## ordered Si0.75Ge0.25O2 (space group Immm)
DFT-PBEsol results
heat of formation: -2.55 eV atom⁻¹

## Nb2CAs MAX phase (space group P63/mmc)
DFT-r2SCAN results
heat of formation: -0.79 eV atom⁻¹

## TaW2Ti (space group Pmmm)
DFT-PBE results
heat of formation: -0.01 eV atom⁻¹

## LiRuGa2 (space group Fm-3m)
DFT-PBEsol results
heat of formation: -0.35 eV atom⁻¹